Calculated properties

1. AlN (wurtzite), Mg content 6.25% and W content 2.08% of cation sites, no applied stress, one SQS realization with cell contents Al44Mg3WN48, uniformly poled (one domain): r2SCAN+rVV10 (remark: not checked against measurements) piezoelectric constant e33 1.67 C/m², piezoelectric constant e31 -0.61 C/m², piezoelectric constant e15 -0.29 C/m², piezoelectric constant e31,f of a clamped film -1.14 C/m²
2. Al0.75Sc0.25N (wurtzite), Mg content 4.17% and Zr content 4.17% of cation sites, no applied stress, one SQS realization with cell contents Al32Sc12Zr2Mg2N48, uniformly poled (one domain): PBEsol (remark: not checked against measurements) piezoelectric constant e33 2.57 C/m², piezoelectric constant e31 -0.75 C/m², piezoelectric constant e15 -0.29 C/m², piezoelectric constant e31,f of a clamped film -2.43 C/m²
3. polar Pca2₁ phase of HfO2 with 6.25 cat.% Ba and compensating vacancies on 3.12% of O sites, ε_biax = +2%, (001) film, one Hf30Ba2O62 SQS, monodomain, axes: 1 long, 3 along P (P = 0 in fluorite): LDA (remark: not checked against measurements) piezoelectric constant e33 -2.10 C/m², piezoelectric constant e31 -2.30 C/m², piezoelectric constant e32 -2.03 C/m², piezoelectric constant e15 -0.58 C/m², piezoelectric constant e24 0.32 C/m²
4. polar Pca2₁ phase of ZrO2 with 3.12 cat.% Be and compensating vacancies on 1.56% of O sites, ε_biax = 0%, (111) film, one Zr31BeO63 SQS, monodomain, axes: 1 long, 3 along P (P = 0 in fluorite): r2SCAN (remark: not checked against measurements; functionals disagree widely) piezoelectric constant e33 -2.21 C/m²
5. B-doped wurtzite GaN with B on 8.33% of cation sites, no applied stress, one SQS realization with cell contents Ga44B4N48, uniformly poled (one domain): LDA (remark: not checked against measurements) piezoelectric constant e33 0.69 C/m², piezoelectric constant e31 -0.43 C/m², piezoelectric constant e15 -0.29 C/m², piezoelectric constant e31,f of a clamped film -0.60 C/m²
6. w-Zn0.67Mg0.33O with 2.08% S on the anion sublattice, no applied stress, one SQS realization with cell contents Zn32Mg16O47S, uniformly poled (one domain): r2SCAN+rVV10 (remark: not checked against measurements) piezoelectric constant e33 1.46 C/m², piezoelectric constant e31 -0.65 C/m², piezoelectric constant e15 -0.48 C/m², piezoelectric constant e31,f of a clamped film -1.46 C/m²
7. polar Pca2₁ phase of ZrO2 with 6.25 cat.% Sc and compensating vacancies on 1.56% of O sites, ε_biax = +1%, (001) film, one Zr30Sc2O63 SQS, monodomain, axes: 1 long, 3 along P (P = 0 in fluorite): PBEsol (remark: not checked against measurements) piezoelectric constant e33 -1.67 C/m², piezoelectric constant e31 -1.85 C/m², piezoelectric constant e32 -1.72 C/m², piezoelectric constant e15 -0.34 C/m², piezoelectric constant e24 0.68 C/m²
8. Gd-doped wurtzite GaN with Gd on 33.3% of cation sites, no applied stress, one SQS realization with cell contents Ga32Gd16N48, uniformly poled (one domain): HSE06 (remark: not checked against measurements) piezoelectric constant e33 1.56 C/m², piezoelectric constant e31 -0.63 C/m², piezoelectric constant e15 -0.34 C/m², piezoelectric constant e31,f of a clamped film -1.42 C/m²
9. polar orthorhombic (Pca21) Hf0.5Zr0.5O2 with Er on 6.25% of the cation sites and compensating vacancies on 1.56% of the O sites, (001) film at -2% biaxial strain, one quasi-random Hf15Zr15Er2O63 cell, single domain, axis 1 the long one and 3 along the polarization as counted from fluorite: r2SCAN+rVV10 (remark: not checked against measurements) piezoelectric constant e33 -0.89 C/m², piezoelectric constant e31 -0.57 C/m², piezoelectric constant e32 -1.69 C/m², piezoelectric constant e15 0.02 C/m², piezoelectric constant e24 0.79 C/m²
10. wurtzite Al0.75Sc0.25N with Ca on 2.08% of the cation sites and O on 2.08% of the anion sites, stress-free, one quasi-random Al35Sc12CaN47O cell, single domain: r2SCAN+rVV10 (remark: not checked against measurements) piezoelectric constant e33 2.30 C/m², piezoelectric constant e31 -0.73 C/m², piezoelectric constant e15 -0.30 C/m², piezoelectric constant e31,f of a clamped film -1.96 C/m²
11. GaN (wurtzite), Ca content 25% and Ge content 25% of cation sites, no applied stress, one SQS realization with cell contents Ga24Ca12Ge12N48, uniformly poled (one domain): r2SCAN (remark: not checked against measurements) piezoelectric constant e33 1.05 C/m², piezoelectric constant e31 -0.40 C/m², piezoelectric constant e15 -0.19 C/m², piezoelectric constant e31,f of a clamped film -0.84 C/m²
12. orthorhombic Pca2_1 HfO2 with Gd and Ge on 12.5% and 6.25% of the cation sites and compensating V_O on 3.12% of the O sites, σ = 0, Hf26Gd4Ge2O62 SQS (one configuration), monodomain, direction 1 = longest axis, direction 3 = +P defined from the fluorite structure: r2SCAN+rVV10 (remark: not checked against measurements) piezoelectric constant e33 -0.70 C/m², piezoelectric constant e31 -0.22 C/m², piezoelectric constant e32 -0.74 C/m², piezoelectric constant e15 0.25 C/m², piezoelectric constant e24 0.95 C/m²
13. polar Pca2₁ phase of HfO2 with 18.8 cat.% Sb and compensating vacancies on 4.69% of O sites, σ = 0, Hf26Sb6O61 SQS (one configuration), monodomain, direction 1 = longest axis, direction 3 = +P defined from the fluorite structure: HSE06 (remark: not checked against measurements) piezoelectric constant e33 -0.91 C/m², piezoelectric constant e31 -2.03 C/m², piezoelectric constant e32 -1.15 C/m², piezoelectric constant e15 -0.55 C/m², piezoelectric constant e24 0.26 C/m²
14. polar orthorhombic (Pca21) HfO2 with Ti on 6.25% of the cation sites, (111) film at -3% biaxial strain, one quasi-random Hf30Ti2O64 cell, single domain, axis 1 the long one and 3 along the polarization as counted from fluorite: PBEsol (remark: not checked against measurements) piezoelectric constant e33 -1.95 C/m², piezoelectric constant e31 -1.20 C/m², piezoelectric constant e32 -1.70 C/m², piezoelectric constant e15 -0.16 C/m², piezoelectric constant e24 0.84 C/m²
15. polar Pca2₁ ZrO2 with cation-site fractions of 3.12% La and 3.12% Ta, σ = 0, Zr30LaTaO64 SQS (one configuration), monodomain, direction 1 = longest axis, direction 3 = +P defined from the fluorite structure: PBEsol (remark: not checked against measurements) piezoelectric constant e33 -1.69 C/m², piezoelectric constant e31 -1.78 C/m², piezoelectric constant e32 -1.78 C/m², piezoelectric constant e15 -0.26 C/m², piezoelectric constant e24 0.82 C/m²
16. GaN (wurtzite), Zn content 4.17% and Zr content 4.17% of cation sites, no applied stress, one SQS realization with cell contents Ga44Zn2Zr2N48, uniformly poled (one domain): HSE06 (remark: not checked against measurements) piezoelectric constant e33 0.89 C/m², piezoelectric constant e31 -0.43 C/m², piezoelectric constant e15 -0.29 C/m², piezoelectric constant e31,f of a clamped film -0.68 C/m²
17. In-doped wurtzite AlN with In on 8.33% of cation sites, single-domain (0001) epitaxial film, -3% biaxial strain, alloy modeled by one Al44In4N48 SQS: r2SCAN+rVV10 (remark: not checked against measurements) piezoelectric constant e33 0.97 C/m², piezoelectric constant e31 -0.77 C/m², piezoelectric constant e15 -0.55 C/m², piezoelectric constant e31,f of a clamped film -1.01 C/m²
18. polar Pca2₁ phase of Hf0.5Zr0.5O2 with 6.25 cat.% Mg and compensating vacancies on 3.12% of O sites, ε_biax = 0%, (001) film, one Hf15Zr15Mg2O62 SQS, monodomain, axes: 1 long, 3 along P (P = 0 in fluorite): LDA (remark: not checked against measurements) piezoelectric constant e33 -0.76 C/m², piezoelectric constant e31 0.10 C/m², piezoelectric constant e32 -1.00 C/m², piezoelectric constant e15 0.19 C/m², piezoelectric constant e24 0.91 C/m²
19. GaN (wurtzite), Sr content 8.33% and Ge content 8.33% of cation sites, no applied stress, one SQS realization with cell contents Ga40Sr4Ge4N48, uniformly poled (one domain): r2SCAN (remark: not checked against measurements) piezoelectric constant e33 0.71 C/m², piezoelectric constant e31 -0.29 C/m², piezoelectric constant e15 -0.32 C/m², piezoelectric constant e31,f of a clamped film -0.51 C/m²
20. polar Pca2₁ phase of ZrO2 with 3.12 cat.% Cd and compensating vacancies on 1.56% of O sites, σ = 0, Zr31CdO63 SQS (one configuration), monodomain, direction 1 = longest axis, direction 3 = +P defined from the fluorite structure: r2SCAN (remark: not checked against measurements) piezoelectric constant e33 -1.26 C/m², piezoelectric constant e31 -1.67 C/m², piezoelectric constant e32 -1.82 C/m², piezoelectric constant e15 -0.25 C/m², piezoelectric constant e24 0.68 C/m²
21. polar Pca2₁ phase of HfO2 with 6.25 cat.% Sc and compensating vacancies on 1.56% of O sites, ε_biax = -2%, (001) film, one Hf30Sc2O63 SQS, monodomain, axes: 1 long, 3 along P (P = 0 in fluorite): r2SCAN+rVV10 (remark: not checked against measurements) piezoelectric constant e33 -0.69 C/m², piezoelectric constant e31 -0.72 C/m², piezoelectric constant e32 -1.40 C/m², piezoelectric constant e15 -0.01 C/m², piezoelectric constant e24 0.75 C/m²
22. AlN (wurtzite), Mg content 4.17% and Ge content 4.17% of cation sites, no applied stress, one SQS realization with cell contents Al44Mg2Ge2N48, uniformly poled (one domain): r2SCAN+rVV10 (remark: not checked against measurements) piezoelectric constant e33 1.48 C/m², piezoelectric constant e31 -0.59 C/m², piezoelectric constant e15 -0.32 C/m², piezoelectric constant e31,f of a clamped film -1.01 C/m²
23. polar Pca2₁ phase of ZrO2 with 3.12 cat.% Ba and compensating vacancies on 1.56% of O sites, ε_biax = -3%, (001) film, one Zr31BaO63 SQS, monodomain, axes: 1 long, 3 along P (P = 0 in fluorite): r2SCAN (remark: not checked against measurements; functionals disagree widely) piezoelectric constant e33 -0.43 C/m²
24. wurtzite Al0.67Sc0.33N with Ti on 4.17% of the cation sites and C on 4.17% of the anion sites, stress-free, one quasi-random Al30Sc16Ti2C2N46 cell, single domain: LDA (remark: not checked against measurements) piezoelectric constant e33 3.09 C/m², piezoelectric constant e31 -0.82 C/m², piezoelectric constant e15 -0.22 C/m², piezoelectric constant e31,f of a clamped film -3.32 C/m²
25. polar Pca2₁ phase of ZrO2 with 6.25 cat.% Mn and compensating vacancies on 3.12% of O sites, σ = 0, Zr30Mn2O62 SQS (one configuration), monodomain, direction 1 = longest axis, direction 3 = +P defined from the fluorite structure: PBEsol (remark: not checked against measurements) piezoelectric constant e33 -1.26 C/m², piezoelectric constant e31 -1.30 C/m², piezoelectric constant e32 -1.68 C/m², piezoelectric constant e15 -0.19 C/m², piezoelectric constant e24 0.66 C/m²
26. polar orthorhombic ZrO2 containing Si on 6.25% of the cation sites in a planar arrangement, adjacent cation planes normal to the b axis being filled in turn, zero stress, Zr30Si2O64 supercell, single domain, axis 1 ∥ long axis, axis 3 ∥ P (fluorite reference): r2SCAN (remark: not checked against measurements) piezoelectric constant e33 -1.97 C/m², piezoelectric constant e31 -1.67 C/m², piezoelectric constant e32 -1.43 C/m², piezoelectric constant e15 -0.31 C/m², piezoelectric constant e24 1.32 C/m²
27. Gd-doped wurtzite GaN with Gd on 16.7% of cation sites, single-domain (0001) epitaxial film, -2% biaxial strain, alloy modeled by one Ga40Gd8N48 SQS: r2SCAN (remark: not checked against measurements) piezoelectric constant e33 0.70 C/m², piezoelectric constant e31 -0.63 C/m², piezoelectric constant e15 -0.46 C/m², piezoelectric constant e31,f of a clamped film -0.89 C/m²
28. wurtzite-type ZnO containing Ti at 4.17% of cation sites and charge-balancing cation vacancies at 4.17% of cation sites, no applied stress, one SQS realization with cell contents Zn44Ti2O48, uniformly poled (one domain): r2SCAN (remark: not checked against measurements) piezoelectric constant e33 1.30 C/m², piezoelectric constant e31 -0.61 C/m², piezoelectric constant e15 -0.44 C/m², piezoelectric constant e31,f of a clamped film -1.28 C/m²
29. Er-doped wurtzite AlN with Er on 4.17% of cation sites, no applied stress, one SQS realization with cell contents Al46Er2N48, uniformly poled (one domain): HSE06 (remark: not checked against measurements) piezoelectric constant e33 1.60 C/m², piezoelectric constant e31 -0.62 C/m², piezoelectric constant e15 -0.34 C/m², piezoelectric constant e31,f of a clamped film -1.14 C/m²
30. AlN (wurtzite), Li content 12.5% and P content 12.5% of cation sites, no applied stress, one SQS realization with cell contents Al36Li6P6N48, uniformly poled (one domain): r2SCAN+rVV10 (remark: not checked against measurements) piezoelectric constant e33 1.55 C/m², piezoelectric constant e31 -0.60 C/m², piezoelectric constant e15 -0.34 C/m², piezoelectric constant e31,f of a clamped film -1.17 C/m²
31. In-doped wurtzite AlN with In on 50% of cation sites, no applied stress, one SQS realization with cell contents Al24In24N48, uniformly poled (one domain): r2SCAN (remark: not checked against measurements) piezoelectric constant e33 1.27 C/m², piezoelectric constant e31 -0.57 C/m², piezoelectric constant e15 -0.38 C/m², piezoelectric constant e31,f of a clamped film -0.99 C/m²
32. wurtzite-type ZnO containing Y at 8.33% of cation sites and charge-balancing cation vacancies at 4.17% of cation sites, no applied stress, one SQS realization with cell contents Zn42Y4O48, uniformly poled (one domain): HSE06 (remark: not checked against measurements; functionals disagree widely) piezoelectric constant e33 0.06 C/m²